First-principles data

Task: estimate the r2SCAN+rVV10 result for tetragonal Hg₂GeSiAs₄ [#82].
Answer: elongation of the equilibrium crystal shape 1.02, flatness of the minimum-surface-energy crystal shape 1, largest {hkl} Wulff area fraction 23 %, ⟨γ⟩_Wulff 0.67 J m⁻², energy of formation for a particle 5 nanometres in size 0.112 eV atom⁻¹ and Wadell sphericity of the Wulff polyhedron 0.97

Q: What does r2SCAN+rVV10 give for tetragonal CuMg₂AlSe₄ [#121]?
A: The elongation of the equilibrium crystal shape is 1.07, the flatness of the minimum-surface-energy crystal shape is 1, the largest {hkl} Wulff area fraction is 29 %, the ⟨γ⟩_Wulff is 0.65 J m⁻², the energy of formation for a particle 5 nanometres in size is -0.953 eV atom⁻¹ and the Wadell sphericity of the Wulff polyhedron is 0.94.

Task: estimate the r²SCAN result for Hf6FeGa2 [P-62m].
Answer: elongation of the equilibrium crystal shape 1.04, flatness of the minimum-surface-energy crystal shape 1, largest {hkl} Wulff area fraction 40 %, ⟨γ⟩_Wulff 1.90 J m⁻², energy of formation for a particle 5 nanometres in size -0.035 eV atom⁻¹ and Wadell sphericity of the Wulff polyhedron 0.96

Task: estimate the r²SCAN result for TiNiSi-type MnNiSi.
Answer: elongation of the equilibrium crystal shape 1.01, flatness of the minimum-surface-energy crystal shape 1.04, largest {hkl} Wulff area fraction 34 %, ⟨γ⟩_Wulff 1.896 J m⁻², energy of formation for a particle 5 nanometres in size -0.349 eV atom⁻¹ and Wadell sphericity of the Wulff polyhedron 0.95